* amorphous Ti$_{42}$Si$_8$N$_{50}$ with one Ti atom replaced by B, mean over sites: RPBE on r2SCAN geometries (remark: not checked against measurements; a learned potential made the glass; some hops don't start from their lowest state; sites were chosen for an easy hop of the host's atom) migration barrier into a neighboring Ti vacancy 0.40 eV